At the r²SCAN ΔSCF level, a Zn atom (neighbours O at 1.89, 1.92, 1.98 and 2.01 Å; nearest metal Ga at 2.86 Å) in amorphous Ga-Zn-O with Ga:Zn = 5:1 (quenched structure 5, no defects) (remark: not checked against measurements; a learned potential made the glass) shows a zinc 2p core-level binding energy minus its mean value in the film without defects of 0.04 eV.
According to LAK ΔSCF on r²SCAN geometries, a Zn atom (neighbours O at 1.88, 1.93 and 1.99 Å; H at 1.65 Å; nearest metal Ga at 2.88 Å; 1.65 Å from the defect) at an O vacancy holding one H (charge +1; as H on metal; the missing O was bonded to 1 Ga and 2 Zn; nearest metals Zn at 2.0 Å, Ga at 2.1 Å, Zn at 2.3 Å, Ga at 2.9 Å and Ga at 3.2 Å) in amorphous Ga-Zn-O with Ga:Zn = 1:1 (remark: not checked against measurements; a learned potential made the glass; without the cell's charged background, about 0.2 eV higher per unit of positive charge) has a zinc 2p core-level binding energy minus its mean value in the film without defects of 0.14 eV.
According to HSE06 ΔSCF on r²SCAN geometries, a Zn atom (neighbours O at 2.01, 2.04, 2.07, 2.15 and 2.27 Å; nearest metal Zn at 2.68 Å) in amorphous In-Zn-O with In:Zn = 5:1 (quenched structure 3, no defects) (remark: not checked against measurements; a learned potential made the glass) has a zinc 2p core-level binding energy minus its mean value in the film without defects of 0.17 eV.
At the LAK ΔSCF on r²SCAN geometries level, a Zn atom (neighbours O at 1.90, 1.93, 1.98 and 2.10 Å; nearest metal Ga at 2.81 Å) in amorphous In-Ga-Zn-O (In:Ga:Zn = 1:3:2) (quenched structure 6, no defects) (remark: not checked against measurements; a learned potential made the glass) shows a zinc 2p core-level binding energy minus its mean value in the film without defects of 0.03 eV.
At the HSE06 ΔSCF level, a Zn atom (bonded to 4 O at 1.91 to 2.00 Å; 2.4 Å from the defect's centre; 6.6 Å into the amorphous In3GaZn2O8 from the interface) at interstitial H (charge +1; 6.8 Å into the amorphous In3GaZn2O8 from the interface) in a stack of a-Al2O3-coated a-In3GaZn2O8 (remark: atoms' shifts narrowly missed their lab check; one small model of the interface) shows a core-level shift (CLS) of Zn 2p from its mean binding energy inside the pristine (defect-free) amorphous In3GaZn2O8 of 0.55 eV.
According to LAK ΔSCF on r²SCAN geometries, a Zn atom (neighbours O at 1.96, 1.98 and 2.03 Å; H at 1.65 Å; nearest metal In at 3.13 Å; 1.65 Å from the defect) at an O vacancy holding one H (charge -1; as H on metal; the missing O was bonded to 2 In and 1 Zn; nearest metals In at 1.5 Å, In at 1.8 Å, Zn at 2.1 Å, Ga at 3.3 Å and Zn at 3.5 Å) in amorphous InGaZnO4 of low density (5.24 g/cm³) (remark: not checked against measurements; a learned potential made the glass; it may ionize in a larger cell; metals trap two of the electrons, and in HSE06 such forms are almost never as stable as charge +1; without the cell's charged background, about 0.2 eV higher per unit of positive charge) has a zinc 2p core-level binding energy minus its mean value in the film without defects of -0.27 eV.
At the r²SCAN ΔSCF level, a Zn atom (neighbours O at 1.90, 1.95 and 2.02 Å; H at 1.66 Å; nearest metal Zn at 2.81 Å; 1.66 Å from the defect) at an O vacancy holding one H (charge +1; as H on metal; the missing O was bonded to 4 Zn; nearest metals Zn at 1.7 Å, Zn at 2.0 Å, Zn at 2.2 Å, Zn at 2.7 Å and Zn at 3.2 Å) in amorphous Ga-Zn-O with Ga:Zn = 1:2 (remark: not checked against measurements; a learned potential made the glass; without the cell's charged background, about 0.2 eV higher per unit of positive charge) shows a zinc 2p core-level binding energy minus its mean value in the film without defects of 0.35 eV.
At the HSE06 ΔSCF on r²SCAN geometries level, a Zn atom (neighbours O at 1.93, 1.96 and 1.96 Å; H at 1.84 Å; nearest metal In at 3.09 Å; 1.84 Å from the defect) at an O vacancy holding one H (charge +1; as H on metal; the missing O was bonded to 1 In and 3 Zn; nearest metals In at 1.8 Å, Zn at 2.1 Å, Zn at 2.2 Å, Zn at 2.2 Å and In at 3.3 Å) in amorphous In-Zn-O with In:Zn = 1:3 (remark: not checked against measurements; a learned potential made the glass; without the cell's charged background, about 0.2 eV higher per unit of positive charge) shows a zinc 2p core-level binding energy minus its mean value in the film without defects of 0.22 eV.